[DFT-PBEsol] (101̄0) Cd₃SSe₂ surface (space group P3̄m1, no. 164), d_slab = 13.6 Å: E_vac − E_F = 4.50 eV
[DFT-PBE] Pb10S8TeSe (space group P-1): V/N = 28.2 Å^3/atom
[DFT-PBE] ScZnInO4 (space group R3m), neutral Zn-on-In antisite, 28-atom cell, from the pure elements (remark: doubtful: it includes the strain energy of another functional's geometry): defect formation enthalpy ΔH_f = 2.05 eV
[HSE06@PBE] (010) InAlN₂ surface (space group Cm, no. 8), d_slab = 8.3 Å: calculated band gap = 2.12 eV; vs lab value: Al0.5In0.5N (alloy, wurtzite, P63mc): optical gap = 2.56 eV (film, sputtered on sapphire, degenerate n-type 10^20-10^21 cm-3, Burstein-Moss shifted)